- BaCuSbSe3 (P-1), Sn substituting for Sb, 1 in 6: r2SCAN+SOC (remark: doubtful: it includes the strain energy of another functional's geometry) substitution energy -0.32 eV
- Zr4RhGa (#97), V_{Rh}^× center, 24 atoms per supercell: r2SCAN mean density of states in a window of roughly ±0.4 eV centred on E_F 0.969 states/eV per atom
- Ba2MgRuO6 (#225): r2SCAN (remark: not the ground state) mean density of states in a window of roughly ±0.4 eV centred on E_F 0.330 states/eV per atom, DOS spin polarization near E_F 96.00 %, maximum local spin moment 1.184 μB
- FePdP(100) slab (#129), t_film = 7.2 Å: PBEsol (remark: doubtful) DOS spin polarization near E_F -20.52 %
- Zr3CuAl3Ge2 (#189), Ga_{Ge} center, site fraction 1/6: PET-OMAD-S (machine-learned potential) substitution energy 0.14 eV
- MnFePdNi(11-20) slab (#156), t_film = 7.7 Å: PBEsol (remark: doubtful) total magnetic moment per atom 0.61 μ_B/atom
- Ga6Al2N3As5 (#1), O_{N} center (site 2 of 3), site fraction 1/6: SevenNet-0 (machine-learned potential) substitution energy -2.56 eV
- PtAg (P-3m1), (10-11) surface, 9.3 Å film: r2SCAN+SOC mean density of states in a window of roughly ±0.2 eV centred on E_F 0.745 states/eV per atom
- Mg4HfZr3Rh4Ga4 (#215): PET-OMat-S (machine-learned potential) modulus of rigidity (Hill average) 42.16 GPa, modulus of elasticity (Hill average) 112.6 GPa, highest zone-center phonon frequency of the computed cell 278.0 cm⁻¹, energy relative to the composition-weighted average of MgHfRhGa and MgZrRhGa in their F-43m forms -0.902 meV atom⁻¹, ν_VRH 0.336, longitudinal sound velocity v_l (polycrystalline) 4.779 km s⁻¹
- BaSrMgS2Br2 (#63): PBEsol (remark: doubtful) direction-averaged hole mass m_h (harmonic mean) 0.759 m₀
- Ga4Al2P3Sb3 (#8), In_{Al} center (next to 2 P and 2 Sb), site fraction 1/6: LDA (remark: doubtful: it includes the strain energy of another functional's geometry) substitution energy 0.36 eV
- MgZn3SeTe3(010) slab (#8), t_film = 4.3 Å: BEEF-vdW VBM depth below vacuum 5.98 eV
- La3RhO7 (#63): HSE06 (remark: doubtful) computed electronic band gap 0.97 eV
- Ba2ScPd4Sn3 (#115): HSE06 mean density of states in a window of roughly ±0.4 eV centred on E_F 0.498 states/eV per atom
- Pd3Pt3AlIn (C2/m): r2SCAN+D3(BJ) mean density of states in a window of roughly ±0.4 eV centred on E_F 0.693 states/eV per atom, energy relative to the composition-weighted average of Pd6AlIn and Pt6AlIn in their Fm-3m forms -5.835 meV atom⁻¹
- Mg6ZnHgSe6Te2 (#8): r2SCAN atomic volume 27.8 Å3/atom
- Cu3PSe4 (Pmn21), Mo substituting for P, 1 in 4: LDA net spin magnetisation per cell 0.926 μB, maximum local spin moment 0.596 μB
- Cd3Zn2S3Se2 (Imm2), (100) surface, 4.0 Å film: LDA computed electronic band gap 1.99 eV
- MgZn2S3 (#157), V_{S}^× center (next to 1 Mg and 3 Zn), vs. pure elements, 36 atoms/cell: AM05 (remark: doubtful: it includes the strain energy of another functional's geometry) defect formation enthalpy ΔH_f 3.78 eV
- CrB, (100)-oriented film, ca. 9 Å thick: OFR2 mean density of states in a window of roughly ±0.2 eV centred on E_F 0.780 states/eV per atom
- Fe2Co5Ge(100) slab (#55), t_film = 12.2 Å: HSE06 (remark: doubtful) electron work function 3.97 eV
- rock-salt LiF: r2SCAN a-axis length 3.979 Å; vs observed: a = 4.017 Å
- Ba3Au4, (010)-oriented film, thickness ~12 Å, Ag replacing the outermost Au atoms: HSE06 (remark: doubtful: this k-mesh is coarse for a metal) electron work function 2.55 eV
- BaPbHgO2Br2 (Cm), (010) surface, 10.3 Å film: HISS+SOC computed electronic band gap 4.08 eV
- Ta2W, (001) film, about 10 Å thick, with V for the outermost Ta: r2SCAN total magnetic moment per atom 0.37 μ_B/atom
- Mn2SbVO6 (P21/c): MACE-MPA-0 (machine-learned potential) (remark: not the ground state) bulk modulus B 170 GPa
- AgFeI4 (#82): SCAN+rVV10 (remark: not the ground state) computed widest band gap in the vicinity of the Fermi level 0.523 eV, computed highest occupied to lowest unoccupied eigenvalue gap 0.523 eV
- BaPt4Si4(001) slab (#87), t_film = 6.9 Å: optB88-vdW (remark: doubtful: it includes the strain energy of another functional's geometry) surface energy γ 1.14 J/m^2
- CsRbAuP(010) slab (#40), t_film = 11.4 Å: r2SCAN surface energy γ 0.48 J/m^2
- AgIn4 (I4/mmm): WC bulk modulus B 50 GPa
- Hf2RuRh (#123): MACE-MPA-0 (machine-learned potential) modulus of rigidity (Hill average) 54.75 GPa, modulus of elasticity (Hill average) 148.3 GPa, C11 250.4 GPa, C12 140.6 GPa, C13 133.4 GPa, C33 214.7 GPa
- Hf2Mo3Si (#194), Zr_{Hf} center, x_Zr = 8.33%: PBEsol mean density of states in a window of roughly ±0.4 eV centred on E_F 0.694 states/eV per atom